α-quartz SiO2(0001) with 9.7 geminal silanols per nm², after adding 5.6 HCl per nm², one impact of a neutral 25 eV Ar atom, incident along the normal, aimed at a point 0.1 Å from the highest Si atom, on a line that passes 1.22 Å from Cl 0.6 Å above the top and 0.10 Å from Si 1.1 Å below the top, slab at 0 K by r2SCAN molecular dynamics (remark: one trajectory, not a mean) -> greatest depth of the Ar (below the host's highest atom, negative above it) -0.39 Å, closest approach of the projectile to any Cl atom 1.87 Å, closest approach of the projectile to any H atom 1.77 Å, closest approach of the projectile to any O atom 1.90 Å, closest approach of the projectile to any Si atom 2.15 Å
Rh (Fm-3m), step along [1-12] on the (110) surface, unreconstructed, one layer high, from the vicinal (13 11 -1) surface with terraces 13.1 Å wide by DFT (PBEsol) (remark: the same calculation in r2SCAN+rVV10 missed its lab check; not converged with the slab's thickness or the k-mesh) -> step formation energy per period 288 meV, step formation energy per length 62.2 meV/Å
H-covered Ge(111), reaction GaCl3(g) + H* → GaCl2* + HCl(g) (exchange with a surface group; the two bonds swap partners) at a surface Ge atom, 1.25 nm² cell by ωB97M-V//r2SCAN+rVV10 with a CCSD(T) cluster correction (remark: not checked against measurements) -> activation barrier (from the adsorbed state) 1.37 eV, transition-state energy (relative to the separated reactants) 0.75 eV, reverse barrier (from the adsorbed products) 1.03 eV
non-crystalline In-Ga oxide of metal composition In:Ga = 1:2, Ga atom (bonded to 5 O at 1.85 to 2.05 Å), defect-free, melt-quenched sample 6 by DFT (r2SCAN) (remark: such values missed their lab check; a learned potential made the glass) -> quadrupole coupling C_Q of ⁷¹Ga 13.1 MHz, field-gradient asymmetry η 0.44
Si-C bond-breaking step in wet etching of low-k SiCOH (modeled by the Si(OH)₃-CH₃ cluster) by aqueous HF₂⁻, 1 extra explicit H2O, etchant concentration 1 mol/L, stepwise via adduct by PBE0-D3(BJ)/SMD//B3LYP-D4 (remark: this method missed its lab check; the change with temperature is unreliable; B3LYP-D4 and ωB97M-V disagree, so the saddle may be misplaced; with so few waters the barrier may be far off) -> log10 of the Eyring rate per bond in s⁻¹ (80 °C, 1 mol/L of etchant) -11.2
bond scission in adsorbed C₂H₄ to give 2 CH₂* on the Al/Ru-terminated surface of RuAl(110) by rev-vdW-DF2 -> C-C distance in the transition state (breaking bond) 2.20 Å, magnitude of the transition state's imaginary frequency (rigid slab) 314 cm-1, net Bader charge on the adsorbate in the transition state -1.21 e, zero-point correction to the forward barrier -0.20 eV
polar Pca2₁ phase of ZrO₂ with 6.25 cat.% Sn, single-domain (111) epitaxial film at -2% in-plane biaxial strain, single Zr₃₀Sn₂O₆₄ SQS, 1 ∥ long axis, 3 ∥ polarization defined relative to the fluorite phase by DFT (PBEsol) (remark: not checked against measurements) -> piezoelectric constant d33,f of a clamped film (along its normal) -3.50 pm/V
non-crystalline In-Ga oxide of metal composition In:Ga = 1:5, Ga atom (bonded to 5 O; 3.84 Å from the defect) at interstitial H (charge -1; as H on metal; nearest metals Ga at 1.6 Å, Ga at 1.9 Å, Ga at 2.6 Å, Ga at 2.9 Å and Ga at 3.0 Å) by LAK on r2SCAN geometries (remark: such values missed their lab check; a learned potential made the glass; usually not the lowest form at this charge) -> quadrupole coupling C_Q of ⁷¹Ga 23.6 MHz
Sc_Hf in an MIM capacitor (monoclinic HfO₂(010) dielectric, Mo(110) electrodes, 5.6 extra O/nm²), distance to the outermost electrode plane 3.2 Å, interface 1, in HfO₂ (monoclinic), coordination 7 O, sheet density 9.4×10¹³ cm⁻² by DFT (r2SCAN) (remark: one site in one model) -> number of Bader electrons that the electrode gains from the defect -0.37, length of the Sc atom's shortest bond, to O 2.050 Å, Bader charge of the Sc atom 2.12 e
Si-O bond-cleavage reaction of Si((CH₂)₃NH₂)(OH)₂-OSiH₃ with H₃PO₄ in aqueous medium (cluster model of low-k film or silane monolayer), 1 M etchant, 3 more waters treated explicitly, associative channel by ωB97M-V/SMD//B3LYP-D4 (remark: this method missed its lab check) -> electronic energy of the reactant complex relative to the separated reactants -104.8 kJ/mol, electronic energy of the first transition state relative to the separated reactants (Si-O forms) -65.9 kJ/mol, electronic energy of the intermediate relative to the separated reactants (adduct) -72.3 kJ/mol, electronic energy of the second transition state relative to the separated reactants (Si-O breaks and H transfer) -46.2 kJ/mol, electronic energy of the product complex relative to the separated reactants -103.2 kJ/mol
subsurface interstitial N under the Ti(0001) surface, 1.9 N atoms/nm², most stable site up to 2.15 Å deep by r2SCAN+rVV10 on rescaled rev-vdW-DF2 geometries (remark: the same calculation in rev-vdW-DF2 missed its lab check on pure metals; magnetic, but relaxed without spin) -> absorption energy (N taken from gaseous NH3 minus 3/2 H2, negative if exothermic) -2.93 eV, energy relative to N on the surface -0.52 eV
SiC (P6₃mc), wurtzite phase, under uniaxial tensile stress in the [0001] direction by DFT (r2SCAN) -> transverse strain (along [2-1-10], at 15% tensile strain) -0.3 %, transverse strain (along [2-1-10], at 16.2% tensile strain) -0.3 %, transverse strain (along [2-1-10], at 17.5% tensile strain) -0.3 %
Ni3Al (Pm-3m), Br migration by the interstitial mechanism, on the way Br takes a site of Ni and pushes that atom out by PBEsol on rescaled r2SCAN geometries (remark: not checked against measurements; run without spin, though r2SCAN would give the crystal moments; the small cell strains the interstitial, raising its energy; the small cell strains the saddle, raising its energy) -> migration barrier for diffusion in three dimensions (without zero-point energy) 0.96 eV, migration barrier for diffusion in three dimensions (with zero-point energy from r2SCAN) 0.94 eV
baddeleyite-type HfO₂, Zr-Sc pair (Zr(Hf)–Sc(Hf)), charge 0, spin 1/2, about C1 symmetry, nucleus: Hf with 7 O at 2.03 to 2.21 Å, 2.14 Å from the atom with the most spin by PBEsol on HSE06 geometries -> net spin on the atom (in its Voronoi cell) -0.010 electrons
(Ca, Zr)-codoped w-GaN with Ca on 16.7% and Zr on 16.7% of cation sites, (0001) film under +2% biaxial strain, one quasirandom Ga₃₂Ca₈Zr₈N₄₈ supercell, lowest of the unconstrained polarization-reversal paths found, 48 f.u. reversed by DFT (PBEsol) (remark: not checked against measurements) -> switching barrier 66.7 meV per formula unit
beta-Ga₂O₃, Zn-Sn pair (Zn(Ga)–Sn(Ga)), most stable geometry for each charge state by hybrid DFT (HSE06) (remark: not checked against measurements) -> change in formation energy at a hydrostatic volume change of -1.5% (charge 0) 168 meV, change in formation energy at a hydrostatic volume change of +1.5% (charge 0) -165 meV, change in formation energy at -2% biaxial strain in the (001) plane (charge 0) 309 meV, change in formation energy at +2% biaxial strain in the (001) plane (charge 0) -325 meV, change in formation energy at -1% strain under uniaxial stress along [100] (charge 0) 34 meV, change in formation energy at +1% strain under uniaxial stress along [100] (charge 0) -34 meV
ordered Hf₀.₅Zr₀.₅O₂ (Pc), vacancy-Sc pair (V(O)–Sc(Hf)), polar orthorhombic phase, Hf and Zr in alternate (001) planes, charge -1, on the O site with 2 Hf at 2.13 to 2.25 Å and 2 Zr at 2.13 to 2.26 Å, atom: O with 1 Hf at 2.01 Å, 1 Zr at 2.12 Å and 1 Sc at 2.14 Å, 2.1 Å from the defect by r2SCAN ΔSCF (remark: such values missed their lab check) -> core-level O 1s binding-energy shift (relative to the same site in the perfect crystal) -0.37 eV, core-level O 1s binding-energy shift (relative to the mean over O's sites in the perfect crystal) -0.59 eV, initial-state part of the O 1s shift (relative to the same site in the perfect crystal) -0.32 eV, final-state (screening) part of the O 1s shift (relative to the same site in the perfect crystal) -0.05 eV
amorphous In-Ga-Zn oxide (In:Ga:Zn = 1:4:1), Ga atom (neighbours O at 1.88, 1.90 and 1.90 Å; nearest metal Ga at 2.66 Å; 1.44 Å from the defect) at an O vacancy with one H 3.0 Å away (charge 0; as a hydroxyl; the missing O was bonded to 1 In and 2 Ga; the metals nearest to the vacant site are Ga at 1.4 Å, In at 1.7 Å, Ga at 1.7 Å, Ga at 3.3 Å and Ga at 3.4 Å) by DFT (r2SCAN) (remark: a learned potential made the glass; it may ionize in a larger cell) -> net s spin on the atom (in its PAW sphere) -0.009 electrons, net p spin on the atom (in its PAW sphere) 0.013 electrons, net d spin on the atom (in its PAW sphere) 0.018 electrons
reaction HF* + O* → OH* + F* on Ir(100) by harmonic transition-state theory on optB88-vdW//rev-vdW-DF2 (remark: the same calculation in rev-vdW-DF2 missed its lab check on barriers; a lower minimum than the products' lies just after the saddle; no saddle was found on the path) -> log10 of the backward rate constant in s⁻¹ (300 °C, per site at unit coverages) 10.9
4H-SiC (P63mc) doped with oxygen to 1.3×10²¹ cm⁻³ (2.78% of the silicon sites), periodic dopant array (neutral), hexagonal site, first shell 4 C, lattice not relaxed for doping (undoped r2SCAN), Cs point group at the site, without SOC by LAK on r2SCAN geometries (remark: not checked against measurements; another form is close in energy, and other methods may prefer it) -> calculated mean energy of the lowest majority-spin impurity band in the gap (above the valence band edge) 0.03 eV, calculated bottom of the lowest majority-spin impurity band in the gap (above the valence band edge) -0.10 eV, calculated top of the lowest majority-spin impurity band in the gap (above the valence band edge) 0.21 eV, filling of the lowest majority-spin impurity band in the gap 100 %, share on O of the lowest majority-spin impurity band in the gap 19 %, share on O's neighbors of the lowest majority-spin impurity band in the gap 37 %
GaAs (F-43m), Ge on Ga's site at the As core of the 90° Shockley partial, Burgers vector 1/6⟨112⟩, line along ⟨110⟩, glide plane (111), core structure: glide set, with the double-period reconstruction, one defect per 16.0 Å of line by DFT (r2SCAN) (remark: this method missed its lab check in Si; includes the potential of a charged line, which depends on the cell) -> binding energy to the dislocation (positive if they attract, Fermi level 0.2 eV above the valence band) -0.04 eV, binding energy to the dislocation (positive if they attract, Fermi level 0.82 eV above the valence band) 1.38 eV
bare (111)-oriented bixbyite In₂O₃ surface, etch step Cl2(g) → Cl (on 1 In and 1 O) + Cl (on 2 In), with the surface's In-O parted (Cl2 breaking its Cl-Cl bond), simulation box with 1.78 nm² in-plane area by HSE06-D3(BJ)//r2SCAN+rVV10 (remark: not checked against measurements) -> adsorption energy before reaction (negative if bound) -0.54 eV, reaction energy (from the separated reactants to the product) -1.41 eV, energy of the same dissociation (from the separated reactants to its lowest product found, which may be bonded otherwise than in the equation) -2.03 eV
clean (0001) surface of β-Si₃N₄, O atom (bonded to H and C, and to Si of the surface; donating an H bond to O) of intact adsorbed hexafluoroacetylacetone (enol), coverage = 0.67/nm2 by PBEsol ΔSCF on r2SCAN+rVV10 geometries (remark: not checked against measurements; the surface is metastable, as it has a lower form; at best metastable, as a reacted form is lower) -> core-level O 1s binding-energy shift (relative to O bonded to H and C in gaseous Hhfac) -0.40 eV
pseudomorphic Si0.5Ge0.5 on Si(001), Si atom (bonded to 2 Si at 2.35 to 2.41 Å and 1 Ge at 2.40 Å; 2.1 Å from the defect's centre; 6.2 Å into the Si0.5Ge0.5 from the interface) at a Ge vacancy (charge -1; spin moment 1 μB; 4.9 Å into the Si0.5Ge0.5 from the interface) in a stack by PBEsol ΔSCF on HSE06 geometries (remark: atoms' shifts narrowly missed their lab check; one small model of the interface; the mean of any spin-split line; the frozen core made Si's shifts 12% too large in test molecules) -> core-level Si 2p binding-energy shift (relative to the same atom without the defect) -0.70 eV
fluorinated MgO(111), with 13.1 bridging F per nm², band of the antisymmetric Mg-F stretch of F bonded to three Mg (mixed with the Mg-F stretch of F bonded to three Mg; motion of the slab's own bonds; 15 modes per cell), 0.9 nm² cell by rev-vdW-DF2 -> mean length of the stretching bonds 1.972 Å
non-crystalline In-Zn oxide of metal composition In:Zn = 1:5, O atom (of those within 4 Å) whose 1s level changes most at an O vacancy holding one H (charge -1; with two electrons trapped on metals) by HSE06 ΔSCF on r2SCAN geometries (remark: not checked against measurements; a learned potential made the glass; most sites may ionize in a larger cell; some sites include a lasting rearrangement of the glass; most sites are probably less stable than at charge +1) -> scatter (1σ) of the core-level O 1s binding-energy shift (over 19 sites) 0.31 eV
gas-phase ion-pair formation e⁻ + LaEt2(OH) → LaEt(OH)⁺ (rearranged) + C2H5⁻ + e⁻ by ωB97M-V//ωB97X-D3(BJ) (remark: not checked against measurements) -> thermochemical threshold energy at 0 K 7.57 eV
cubic Y2O3 (Ia-3), Si on Y's site next to interstitial H, charge +2, C1 symmetry, local vibrational mode: the 3rd highest of 7, a bend or wag of H across its bond to O by DFT (r2SCAN) -> share of the mode's kinetic energy (on the defect's H) 0.94, share of the mode's kinetic energy (on an O 0.99 Å from the defect's H) 0.04, angle of the motion from a ⟨110⟩ direction (for the defect's H) 4 degrees
rutile TiO₂ (P4₂/mnm), Ti-site Ni (Ni(Ti)), charge +1, spin 1/2, about C1 symmetry, nucleus: Ti with 6 O at 1.80 to 2.19 Å, 2.19 Å from the atom with the most spin by r2SCAN on HSE06 geometries (remark: hardly checked against measurements for such a metal; this charge is never the stable one; the ground state is unsure; in a test radical the isotropic part was over 25% off the all-electron value) -> isotropic ⁴⁷Ti hyperfine coupling a 3.26 MHz, axial ⁴⁷Ti hyperfine coupling b (A∥ = a + 2b) 0.19 MHz
InGaZnO4 (P2/m), Rh on Ga's site, Ga and Zn ordered in rows, charge 0, spin 1, about Cs symmetry, nucleus: Ga with 5 O at 1.87 to 2.19 Å, 3.35 Å from the atom with the most spin, mean of 2 alike by DD-PBE0 on HSE06 geometries -> quadrupole coupling eQVzz/h of ⁶⁹Ga 11.8 MHz, net spin on the atom (in its Voronoi cell) 0.007 electrons
ordered Ga₀.₂₅Al₀.₇₅P (P4̄3m), Ga-site Fe (Fe(Ga)), atomically ordered alloy, growth limit most favourable to defect formation, iron and gallium chemical potentials of -0.51 and -0.66 eV, respectively, measured from the elements by r2SCAN with HSE06 band edges (remark: not checked against measurements) -> formation energy with Fermi level at valence band top (charge +2) 1.94 eV, formation energy with Fermi level at valence band top (charge 0) 1.50 eV, formation energy with Fermi level at valence band top (charge -1) 2.87 eV, formation energy with Fermi level at valence band top (charge -2) 5.43 eV, formation energy with Fermi level in mid gap 1.50 eV
diamond (C), Mg-Al pair (Mg(C)–Al(C)), charge +1, spin 1, about C3v symmetry, nucleus: Mg with 6 C at 1.99 to 2.25 Å and 1 Al at 2.12 Å, part of the defect, 1.99 Å from the atom with the most spin by DD-PBE0 on HSE06 geometries (remark: the isotropic part lacks core polarization) -> isotropic ²⁵Mg hyperfine coupling a 12.4 MHz, axial ²⁵Mg hyperfine coupling b (A∥ = a + 2b) 1.69 MHz